Simulation summary

baddeleyite (zirconium oxide), F-Sc pair (F_O–Sc_Zr) | PBE0 | binding energy E_b ((F_O-Sc_Zr)^+1 formed from F_O^+1 + Sc_Zr^0, energy released on pairing): 0.18 eV | binding energy E_b ((F_O-Sc_Zr)^0 formed from F_O^+1 + Sc_Zr^-1, energy released on pairing): 0.47 eV
Ca3MnN3 (0 1 0) [#63], outermost layer Ca, subsurface 2 Ca | DFT-r2SCAN (remark: The ionisation energy lies outside the usual range, so it may be wrong) | energy of the lowest unoccupied surface state below the CBM: 0.15 eV | tensile surface stress τ averaged over in-plane directions: 1.3 N/m
KNd(SO4)2·H2O [#14], K-site vacancy (V_K) | DD-RSH-CAM (remark: further charges may be stable; 4f levels left out) | charge-state transition level (0/−1) referenced to the VBM: 2.42 eV | charge-state transition level (0/−1) under the CBM: 7.99 eV
Cs2Na3TlO4 [P21/c], (100) surface, ending in Na over Na and 2 Cs, from the bulk band edges | DFT-r2SCAN | E_vac − E_VBM: 3.35 eV
ordered HgGe0.5Si0.5As2 (1 1 0) [#82], outermost layer a half-occupied layer of As, subsurface HgGe | r²SCAN+rVV10 | work function: 4.89 eV
La2O6RhY [#14], Y-site vacancy (V_Y), under the most favorable growth conditions for the defect | r²SCAN with HSE06 band edges (remark: further charges may be stable) | defect formation energy of the -2 charge state for E_F at the valence band edge: 2.91 eV | defect formation energy of the -3 charge state for E_F at the valence band edge: 3.90 eV
CuHfInS4 [#74], S-site vacancy (V_S), Wyckoff site 8i, x = 0.25, y = 0.25, z = 0.01 | DD-RSH-CAM (remark: further charges may be stable) | charge-state transition level (+2/0) referenced to the VBM: 1.41 eV | charge-state transition level (+2/0) under the CBM: 0.24 eV
La4O12Zr3 [#1], La-site vacancy (V_La), site 1a: 0.1 0.27 0.57 | r²SCAN with HSE06 band edges (remark: further charges may be stable) | no. of unpaired e⁻ (charge +3): 0.00 | no. of unpaired e⁻ (charge +2): 1 | no. of unpaired e⁻ (charge 0): 1 | no. of unpaired e⁻ (charge -1): 0.00 | no. of unpaired e⁻ (charge -3): 0.00